When BiSbN2Cl2 (Cmmm, orthorhombic) (4.5 GPa) is calculated with rSCAN, the average DOS within approximately ±0.2 eV of the Fermi level is 0.222 states/eV per atom.
We ran PBEsol on MnFePt6 (P4/mmm, tetragonal) and found that its average DOS within approximately ±0.2 eV of the Fermi level is 0.803 states/eV per atom, its spin polarization around the Fermi energy is 1.77 % and its maximum local spin moment is 3.753 μ_B.
We ran r2SCAN on Nb2AlC MAX phase (P63/mmc) and found that its average DOS within approximately ±0.2 eV of the Fermi level is 0.375 states/eV per atom.
We ran r2SCAN on dicobalt phosphide (Fm-3m, cubic) ((001) plane strained biaxially by +2.25%) and found that its average DOS within approximately ±0.2 eV of the Fermi level is 0.483 states/eV per atom, its average electron speed at the Fermi level is 5.284 10⁵ m/s, its E_strained − E_unstrained is 17.23 meV/atom and its mean in-plane normal stress in the tension-positive convention is 10.87 GPa.
We ran PBE on a 2D sheet of AuGaSSe (constrained to the InGaSSe lattice) and found that its average DOS within approximately ±0.2 eV of the Fermi level is 0.597 states/eV per atom.
We ran RPBE on TaWGe4 (Cmmm, orthorhombic) and found that its average DOS within approximately ±0.2 eV of the Fermi level is 0.275 states/eV per atom.
We ran PBEsol on VSn2 (P6422, hexagonal) and found that its average DOS within approximately ±0.2 eV of the Fermi level is 0.735 states/eV per atom, its spin polarization around the Fermi energy is 27.09 % and its maximum local spin moment is 0.435 μ_B.
We ran LDA on Ti2SiGe (Pmmm) (+2.4% biaxial strain in the (100) plane) and found that its average DOS within approximately ±0.2 eV of the Fermi level is 0.627 states/eV per atom, its E_strained − E_unstrained is 10.95 meV/atom and its mean in-plane normal stress in the tension-positive convention is 4.660 GPa.
When ordered Zr0.5Ti0.5N (R-3m, rhombohedral) is calculated with SCAN, the average DOS within approximately ±0.2 eV of the Fermi level is 0.394 states/eV per atom and the average electron speed at the Fermi level is 6.815 10⁵ m/s.
When ordered PtGe0.5Si0.5 (Pmc21, orthorhombic) ((001) plane strained biaxially by -1.5%) is calculated with PBE, the average DOS within approximately ±0.2 eV of the Fermi level is 0.247 states/eV per atom, the E_strained − E_unstrained is 5.364 meV/atom and the mean in-plane normal stress in the tension-positive convention is -3.473 GPa.
We ran r2SCAN on ordered Nb0.5Ta0.5C (P4/mmm, tetragonal) and found that its average DOS within approximately ±0.2 eV of the Fermi level is 0.325 states/eV per atom and its average electron speed at the Fermi level is 8.837 10⁵ m/s.
We ran PBEsol+D3(BJ) on Pb2Si (Imm2) (at 4 GPa) and found that its average DOS within approximately ±0.2 eV of the Fermi level is 0.157 states/eV per atom.
When ordered W0.5Mo0.5N (P-3m1, trigonal) is calculated with LDA, the average DOS within approximately ±0.2 eV of the Fermi level is 0.454 states/eV per atom and the average electron speed at the Fermi level is 7.215 10⁵ m/s.
We ran PBE+D3(BJ) on GaSb3Se3Te3 (Cm) (remark: doubtful) and found that its average DOS within approximately ±0.2 eV of the Fermi level is 0.049 states/eV per atom.
We ran PBEsol on LiNi2Tl (P63/mmc, hexagonal) and found that its average DOS within approximately ±0.2 eV of the Fermi level is 0.611 states/eV per atom.
We ran PBEsol on Fe5Co3Pt2 (P4/mmm, tetragonal) and found that its average DOS within approximately ±0.2 eV of the Fermi level is 0.755 states/eV per atom, its spin polarization around the Fermi energy is -57.37 % and its maximum local spin moment is 3.062 μ_B.
We ran optB88-vdW on Ni3Zn (Pm-3m) (on the lattice of Ni3Si) and found that its average DOS within approximately ±0.2 eV of the Fermi level is 1.003 states/eV per atom, its average electron speed at the Fermi level is 2.553 10⁵ m/s, its spin polarization around the Fermi energy is -34.48 % and its maximum local spin moment is 0.411 μ_B.
We ran r2SCAN on HfRuCoNi (F-43m, cubic) and found that its average DOS within approximately ±0.2 eV of the Fermi level is 0.411 states/eV per atom, its average electron speed at the Fermi level is 2.648 10⁵ m/s, its spin polarization around the Fermi energy is -53.29 % and its maximum local spin moment is 2.075 μ_B.
We ran BLYP on a 2D sheet of Hf2VSe6 and found that its average DOS within approximately ±0.2 eV of the Fermi level is 0.519 states/eV per atom, its spin polarization around the Fermi energy is 82.76 % and its maximum local spin moment is 1.233 μ_B.
When IrCo3 (Cmmm, orthorhombic) ((001) plane strained biaxially by +1.5%) is calculated with PBEsol, the average DOS within approximately ±0.2 eV of the Fermi level is 1.337 states/eV per atom, the average electron speed at the Fermi level is 2.995 10⁵ m/s, the spin polarization around the Fermi energy is -39.50 %, the maximum local spin moment is 1.864 μ_B, the E_strained − E_unstrained is 7.073 meV/atom and the mean in-plane normal stress in the tension-positive convention is 6.586 GPa.
When Li2InSi (P63/mmc, hexagonal) (2 GPa) is calculated with PBEsol (remark: doubtful), the average DOS within approximately ±0.2 eV of the Fermi level is 0.464 states/eV per atom.
When CoFe (P-6m2, hexagonal) is calculated with PBE, the average DOS within approximately ±0.2 eV of the Fermi level is 1.704 states/eV per atom and the average electron speed at the Fermi level is 2.540 10⁵ m/s.
We ran PBE on Cr3Ga (Pm-3n, cubic) and found that its average DOS within approximately ±0.2 eV of the Fermi level is 0.657 states/eV per atom.
We ran GFN1-xTB (tight binding) on ordered Ge0.2Si0.8C (Cm, monoclinic) (+4.5% biaxial strain in (100), no Poisson relaxation) and found that its average DOS within approximately ±0.2 eV of the Fermi level is 0.071 states/eV per atom, its E_strained − E_unstrained is 45.41 meV/atom and its mean in-plane normal stress in the tension-positive convention is 11.87 GPa.